{"formula": "Al2Ga3As2Sb3", "sg": "I-4m2", "xc": "TASK", "electron effective mass [m0]": 0.10}
{"formula": "ZrO2", "sg": "C2/m", "xc": "LDA", "remark": "doubtful: it includes the strain energy of another functional's geometry", "heat of formation [eV atom⁻¹]": -3.75, "observed": "ZrO2 (α, monoclinic, P21/c): formation enthalpy = -263.04 kcal/mol, or -3.8022 eV/atom (single crystal, 298.15 K)"}
{"formula": "HgPb4S4Te", "sg": "I4/m", "xc": "PBEsol", "heat of formation [eV atom⁻¹]": -0.39}
{"formula": "C10H5ClO3", "sg": "P-1", "case": "at 4 gigapascals", "xc": "r²SCAN+D3(BJ)-ATM", "electron effective mass [m0]": 2.92}
{"formula": "Ag4CuCl5", "sg": "R3m", "case": "+0.8% biaxial strain in the (0001) plane", "xc": "PET-MAD-S 1.6 (machine-learned potential)", "energy relative to the unstrained structure [meV atom⁻¹]": 0.220, "mean in-plane stress σ∥ (positive = tensile) [GPa]": 0.188}
{"formula": "Ta2MgO6", "sg": "P42/mnm", "case": "(001) biaxial strain, ε = -4.5%", "xc": "LDA", "harmonic average of the effective mass of holes over crystal directions [m0]": 1.736}
{"formula": "cubic BiAgCs2Br6", "case": "at 4.5 gigapascals", "xc": "r²SCAN+D3(BJ)", "average volume per atom [Å^3/atom]": 31.7}
{"formula": "BaO4", "sg": "P2/m", "xc": "LDA", "remark": "without LO-TO splitting", "highest Γ-point phonon frequency [cm⁻¹]": 1215}
{"formula": "TiZrRb4As4", "sg": "I222", "case": "lattice parameters set to Rb4ZrTiSb4 values", "xc": "HSE06", "θD from elastic constants [K]": 120.8}
{"formula": "Ga3In2As5", "sg": "Cm", "xc": "GFN1-xTB (tight binding)", "average volume per atom [Å^3/atom]": 24.6}
{"formula": "Zn4CdMgO6", "sg": "P3", "case": "(0001) biaxial strain, ε = +1.5%", "xc": "MACE-MPA-0 (machine-learned potential)", "average volume per atom [Å^3/atom]": 13.2}
{"formula": "PtHfS2Se2", "sg": "Cm", "xc": "rVV10", "average volume per atom [Å^3/atom]": 22.6}